{"formula": "a-InGaZnO₄ containing one V_O", "case": "168-atom model no. 1", "xc": "DD-PBE0 + transition-state theory with r²SCAN prefactors", "remark": "a learned potential made the glass; not checked against measurements; the highest saddle's energy is only estimated", "log10 of the defect's diffusivity in cm²/s (at 100 °C, Fermi level at the conduction band minimum, with trapping at charge 0)": -30.0, "log10 of the defect's diffusivity in cm²/s (at 200 °C, Fermi level at the conduction band minimum, with trapping at charge 0)": -23.8, "log10 of the defect's diffusivity in cm²/s (at 300 °C, Fermi level at the conduction band minimum, with trapping at charge 0)": -19.8, "log10 of the defect's diffusivity in cm²/s (at 400 °C, Fermi level at the conduction band minimum, with trapping at charge 0)": -16.9}